Computed values

Task: estimate the HSE06 on r2SCAN geometries result for an O atom (bonded to 1 In, 1 Ga and 2 Zn at 1.84 to 2.16 Å) in non-crystalline InGaZnO4 formed by cooling at 270 kelvin per picosecond (pristine, quenched model 5) (remark: such values missed their lab check; a learned potential made the glass).
Answer: quadrupole coupling C_Q of ¹⁷O -2.79 MHz

Task: estimate the transition-state theory on ωB97M-V//r2SCAN+rVV10 result for the reaction AsH3 → AsH2* + H* (opening one of the surface's Si-O bonds) on dried amorphous SiO2 with 1.4 × 10¹⁴ free OH/cm² and strained, exposed surface Si (at a gas pressure of 10 Pa, in a 1.45 nm² simulation cell) (remark: r2SCAN+rVV10 missed its lab check on sticking probabilities; one patch of a glass that a learned potential made; the slab has a lower form; with estimated vibrations).
Answer: log10 of the rate constant of the reaction from the adsorbed state in s⁻¹ (250 °C) -0.9

Task: estimate the r2SCAN on HSE06 geometries result for interstitial Ru in monoclinic HfO2 (space group P21/c) (charge +3, spin 1/2, about Ci symmetry, nucleus: Ru with 6 O at 1.98 to 2.18 Å and 2 Hf at 2.58 Å, part of the defect and with the most spin) (remark: not checked against measurements).
Answer: quadrupole coupling eQVzz/h of ¹⁰¹Ru 177 MHz

Q: What does harmonic transition-state theory on r2SCAN+rVV10//rev-vdW-DF2 give for the H-transfer step from adsorbed SiH3CH3 to the Ru(0001) surface, SiH3CH3* → SiH2CH3* + H* (remark: the same calculation in rev-vdW-DF2 missed its lab check on barriers; a bond is so stretched that an adsorbate may be little more than its pieces; it probably has a faster way to split; no saddle was found on the path; a reactant or product has no intact minimum)?
A: The log10 of the backward rate constant in s⁻¹ (300 °C, per site at unit coverages) is 4.0.